First-principles data

According to LDA, ordered YSe₀.₅S₀.₅ in R3m, no. 160 has a formation energy of -2.15 eV per atom.

At the r²SCAN level, AgMn₂TlTe₄ in I-42m, no. 121 shows a formation energy of -0.38 eV per atom.

At the SevenNet-0 (machine-learned potential) level, W₆AlSi in Pm-3, no. 200 shows a formation energy of -0.19 eV per atom.

At the LDA level, Na₅Al₂ in R-3m, no. 166 shows a formation energy of 0.13 eV per atom.

At the PET-MAD-S 1.6+D3(BJ) (machine-learned potential) level, GaAl₂P₂Sb in I-4m2, no. 119 shows a formation energy of -0.42 eV per atom.

According to PET-MAD-S 1.6 (machine-learned potential), Cs2MgI4 in I4/mmm has a formation energy of -1.70 eV per atom.

According to MACE-MPA-0 (machine-learned potential), KRbRuSe₂Cl₄ in I-4m2, no. 119 (remark: doubtful: it relaxed to a cell whose proportions differ from the given one's by over 8%) has a formation energy of -0.94 eV per atom.

At the r²SCAN+rVV10 level, YNi₄Si in Cmmm, no. 65 shows a formation energy of -0.60 eV per atom.

According to r²SCAN, In2SSe2 in Imm2 has a formation energy of -0.69 eV per atom.

At the HSE06 level, Lu2PdAl6 in P-3m1 (remark: doubtful: it includes the strain energy of another functional's geometry) shows a formation energy of -0.58 eV per atom.

Experiment gives Na2S (Fm-3m) a formation enthalpy of -364.8 kJ/mol, or -1.26 eV/atom (298 K). At the PBEsol level, sodium sulphide (Na₂S) in P4₂/mnm, no. 136 shows a formation energy of -0.97 eV per atom.

At the HSE06 level, Sr₂Pd₃ in Immm, no. 71 shows a formation energy of -0.72 eV per atom.

At the LDA level, Tl₂SnPbS₃ in Cm, no. 8 shows a formation energy of -0.47 eV per atom.

At the vdW-DF2 level, Cu₂AgZn in P4mm, no. 99 shows a formation energy of 0.02 eV per atom.

At the r²SCAN level, ZrMn2Ti3Nb3Au3 in Cmm2 shows a formation energy of -0.23 eV per atom.

At the LAK level, RuPt₂Cd in P4/mmm, no. 123 shows a formation energy of -0.12 eV per atom.

According to MACE-MPA-0+D3(BJ) (machine-learned potential), KLiSeO₄ in F-43m, no. 216 has a formation energy of -1.54 eV per atom.

Experimentally, SnBi2Te4 (R-3m) has a formation enthalpy of -170.5 kJ/mol (298 K, EMF). According to r²SCAN+SOC, SnBi₂Te₄ in R-3m, no. 166 (remark: doubtful: it includes the strain energy of another functional's geometry) has a formation energy of -0.21 eV per atom.

According to rVV10, LaScGeO₅ in C2/c, no. 15 (remark: doubtful: it includes the strain energy of another functional's geometry) has a formation energy of -3.03 eV per atom.

At the r²SCAN level, Lu₃Cu₂AgO₆ in C2/m, no. 12 shows a formation energy of -2.53 eV per atom.

At the r²SCAN level, ordered TiS₀.₅Se₁.₅ in P-1, no. 2 (remark: doubtful: it includes the strain energy of another functional's geometry) shows a formation energy of -1.35 eV per atom.

According to PBEsol, Ti4GaIn in P-6m2 has a formation energy of -0.28 eV per atom.

At the MACE-MPA-0+D3(BJ) (machine-learned potential) level, AgInSnTe₂Se₂ in P1, no. 1 shows a formation energy of -0.28 eV per atom.

At the vdW-DF-cx level, HfZrGe2O8 in I-4m2 (remark: doubtful: it includes the strain energy of another functional's geometry) shows a formation energy of -2.68 eV per atom.

According to vdW-DF-cx, Rb₃NaAuICl₂ in Pm, no. 6 has a formation energy of -1.57 eV per atom.

According to r²SCAN, ordered Cd₀.₇₅Hg₀.₂₅Se₀.₂₅S₀.₅Te₀.₂₅ in Cm, no. 8 has a formation energy of -0.60 eV per atom.

According to r²SCAN, ordered YAs₀.₇₅Sb₀.₂₅ in Cmmm, no. 65 has a formation energy of -1.71 eV per atom.

At the PET-MAD-S 1.6+D3(BJ) (machine-learned potential) level, NaHgSbS₄ in I-4, no. 82 shows a formation energy of -0.48 eV per atom.

According to HSE06, Hf₂TiC₃ in I4/mmm, no. 139 (remark: doubtful: it includes the strain energy of another functional's geometry) has a formation energy of -1.02 eV per atom.

At the r²SCAN level, Sc₅Ni₃ in P4/mmm, no. 123 shows a formation energy of -0.35 eV per atom.

According to PBEsol, NaIrS₂ in R-3m, no. 166 has a formation energy of -0.74 eV per atom.

According to r²SCAN+D3(BJ), double perovskite strontium aluminum tantalate in Fm-3m, no. 225 has a formation energy of -3.43 eV per atom.